Computed values

We ran r2SCAN on ErCoH6 (R-3m) and found that its d_NN(Co–H) is 1.50 Å and its d_NN(Er–H) is 2.34 Å.
We ran r2SCAN on Y4Rh7Sn6 (Im-3m) and found that its density of states at the Fermi level with spin-orbit coupling is 0.49 per eV per atom.